{"compound": "gallium(III) nitride (GaN)", "system": "Ge_Ga-Fe_Ga associate, charge 0, spin 2, about C1 symmetry, nucleus: N with 1 Ge at 1.83 Å, 2 Ga at 1.95 Å and 1 Fe at 2.10 Å, 2.1 Å from the atom with the most spin", "method": "HSE06 hybrid DFT", "net p spin on the atom (in its PAW sphere) [electrons]": 0.020}
{"compound": "In-Ga-Zn oxide (amorphous, 10:1:1 metal atomic ratio)", "system": "In atom (bonded to 5 O and 1 H; to 5 O without the defect; 2.08 Å from the defect) at an O vacancy holding two H (charge 0; as two H on metals; the missing O was bonded to 2 Ga and 1 Zn; nearest metals Ga at 1.6 Å, Ga at 2.1 Å, Zn at 2.1 Å, Ga at 3.2 Å and In at 3.5 Å)", "method": "r2SCAN meta-GGA", "remark": "such values missed their lab check, which had only other elements; a learned potential made the glass; includes a lasting rearrangement of the glass", "quadrupole coupling C_Q of ¹¹⁵In [MHz]": -226, "field-gradient asymmetry η": 0.43}